compound & space group & case & theory & calculated electronic band gap [eV] \\
\hline
Ra2AuO3 & Immm & (100) surface, 7.7 Å film & HSE06 & 0.00 \\